Calculated properties

We ran G0W0@ωB97X-D3(BJ)//ωB97X-D3(BJ) on gaseous Pd(acac)2 (name: bis(acetylacetonato)palladium) (remark: not checked against measurements) and found that its binding energy of occupied level 31 (counted from the highest, with levels of like energy grouped) is 31.4 eV.